* AgMnInTe₃ in P1: PET-OMat-S (machine-learned potential) K0 36 GPa